Simulation summary

Pd4LaBaGe2Si2 [P4/mmm] / r²SCAN / shear modulus 36 GPa / Young's modulus 94 GPa
In2Cr3O12 [R-3] / r²SCAN / shear modulus 16 GPa / Young's modulus 38 GPa
InAgMg [F-43m] / r²SCAN / shear modulus 17 GPa / Young's modulus 47 GPa
HgPdMo3Ta [P2/m] / r²SCAN / shear modulus 39 GPa / Young's modulus 110 GPa